Calculated properties

We ran DFT (r2SCAN) on a neutral lanthanum-site vacancy in CaLa2Pt2 [P4/mbm, #127] (supercell of 30 atoms) and found that its density of states within about 0.4 eV of the Fermi level is 0.705 states/eV per atom.